First-principles data

## Y2Au2In [#127], neutral Au vacancy, 30-atom supercell, referenced to the pure elements
GAM results
remark: doubtful: it includes the strain energy of another functional's geometry
formation energy: 1.36 eV

## Ga7As3Sb4 [Cm], neutral As vacancy (site 2 of 3), 42-atom cell, from the pure elements
r2SCAN+D3(BJ) results
remark: doubtful: it includes the strain energy of another functional's geometry
formation energy: 3.11 eV

## Sr2Au4ZnGe3 [#115], neutral Ge vacancy (4-fold site), 30-atom supercell, referenced to the pure elements
DFT-r2SCAN results
formation energy: 1.11 eV

## Cs2Cd2SPo2 [C2/m], neutral Cd-on-Po antisite, 28-atom cell, from the pure elements
DFT-r2SCAN results
formation energy: 2.70 eV

## Pd4CuIn [#12], neutral Pd vacancy (next to 3 Cu, 2 In and 7 Pd), 36-atom supercell, referenced to the pure elements
DFT-PBEsol results
formation energy: 1.29 eV

## Ti2MnTe6 [#164], neutral Ti-on-Mn antisite defect, 36-atom supercell, referenced to the pure elements
DFT (LDA) results
remark: doubtful: it includes the strain energy of another functional's geometry
formation energy: -1.61 eV

## Sc2TiGa9 [#123], neutral Ga vacancy (site 2 of 4), 24-atom supercell, referenced to the pure elements
BEEF-vdW results
remark: doubtful: it includes the strain energy of another functional's geometry
formation energy: 0.52 eV

## HfZr2TiN4 [#119], neutral N vacancy (next to 1 Hf, 2 Ti and 3 Zr), 32-atom supercell, referenced to the pure elements
DFT-PBEsol results
formation energy: 3.19 eV

## In3Ga4As2Sb5 [#1], neutral Sb vacancy (site 3 of 5), 28-atom supercell, referenced to the pure elements
r2SCAN+D4+SOC results
remark: doubtful: it includes the strain energy of another functional's geometry
formation energy: 3.24 eV

## Ba2Au4GaGe3 [#115], neutral interstitial H, 30-atom supercell, referenced to the pure elements
r2SCAN+SOC results
remark: doubtful: it includes the strain energy of another functional's geometry
formation energy: 0.18 eV

## Y5Sc3 [P4mm], neutral Sc vacancy (next to 6 Sc and 6 Y), 32-atom cell, Sc-rich
DFT-r2SCAN results
formation energy: 1.50 eV

## Pt2Ni3Al5 [#123], neutral Pt-on-Al antisite defect (site 3 of 3), 40-atom supercell, referenced to the pure elements
DFT-r2SCAN results
formation energy: 0.56 eV

## CdZn7S6Te2 [#156], neutral S vacancy (site 6 of 6), 48-atom supercell, referenced to the pure elements
r2SCAN+rVV10+SOC results
remark: doubtful: it includes the strain energy of another functional's geometry
formation energy: 4.30 eV

## ZrFeCo4 [#216], neutral Fe vacancy, 24-atom supercell, referenced to the pure elements
vdW-DF-cx results
remark: doubtful: it includes the strain energy of another functional's geometry
formation energy: 2.13 eV

## Mg2NbIr [#216], neutral Mg-on-Nb antisite defect, 64-atom supercell, referenced to the pure elements
DFT (LDA) results
remark: doubtful: it includes the strain energy of another functional's geometry
formation energy: 0.58 eV

## MnTe2 [#63], neutral Mn-on-Te antisite defect, 24-atom simulation cell, Te-rich chemical potentials
PET-OMat-S (machine-learned potential) results
remark: doubtful: it includes the strain energy of another functional's geometry
formation energy: 1.33 eV

## Ir2Rh3 [#2], neutral Ir vacancy (next to 5 Ir and 7 Rh), 30-atom simulation cell, Rh-rich chemical potentials
DFT (LDA) results
remark: doubtful: it includes the strain energy of another functional's geometry
formation energy: 2.64 eV

## Y2Ir4Ge3Si [#115], neutral Y vacancy, 40-atom supercell, referenced to the pure elements
DFT-r2SCAN results
formation energy: 4.60 eV

## IrRh [P4/mmm], neutral B interstitial, 32-atom cell, Ir-rich
PET-MAD-S 1.6 (machine-learned potential) results
formation energy: 0.19 eV

## HfCoAl5 [#123], neutral Hf vacancy, 28-atom supercell, referenced to the pure elements
PET-OMat-S (machine-learned potential) results
formation energy: 1.78 eV

## ScCoGa3 [Pm-3m], neutral Co vacancy, 30-atom cell, from the pure elements
MACE-MPA-0 (machine-learned potential) results
formation energy: 1.74 eV

## Zr4PtGa3 [#25], neutral Ga vacancy (site 2 of 3), 32-atom supercell, referenced to the pure elements
DFT-HSE06 results
remark: doubtful: it includes the strain energy of another functional's geometry
formation energy: 2.96 eV

## Zn6SSe5 [Pmm2], neutral Se vacancy (site 1 of 3), 24-atom cell, from the pure elements
DFT-r2SCAN results
formation energy: 3.97 eV

## Cd2Zn3S2Se3 [#44], neutral S-on-Se antisite defect (next to 4 Zn), 30-atom supercell, referenced to the pure elements
optPBE-vdW results
remark: doubtful: it includes the strain energy of another functional's geometry
formation energy: -0.48 eV

## MgHg4STe4 [#44], neutral S-on-Te antisite defect (site 1 of 4), 50-atom supercell, referenced to the pure elements
r2SCAN+D4 results
formation energy: -0.04 eV

## SrPuO4 [#166], neutral O vacancy (10-fold site), 24-atom supercell, referenced to the pure elements
N12 results
remark: doubtful: it includes the strain energy of another functional's geometry
formation energy: -0.37 eV

## HgZnC4N4Se4 [#1], neutral native Se interstitial, 28-atom supercell, referenced to the pure elements
DFT (LDA) results
remark: doubtful: it includes the strain energy of another functional's geometry
formation energy: 0.59 eV

## TaNb2VN4 [#187], neutral Ta-on-vanadium antisite defect, 32-atom supercell, referenced to the pure elements
DFT-PBEsol results
formation energy: -0.30 eV

## Sr2IrGa2 [#12], neutral Ga vacancy (9-fold site), 30-atom supercell, referenced to the pure elements
PET-OMat-S (machine-learned potential) results
formation energy: 1.19 eV

## Sr2SbSnAs [P-1], neutral Sb vacancy, 30-atom cell, from the pure elements
DFT-HSE06 results
remark: doubtful: it includes the strain energy of another functional's geometry
formation energy: 1.62 eV

## CrFeRh14 [#123], neutral Rh vacancy (site 5 of 5), 32-atom supercell, referenced to the pure elements
DFT-r2SCAN results
remark: doubtful
formation energy: 2.01 eV

## Mg4Sc5Al [#123], neutral Al-on-Mg antisite defect (8-fold site), 40-atom supercell, referenced to the pure elements
MACE-MPA-0 (machine-learned potential) results
formation energy: -1.01 eV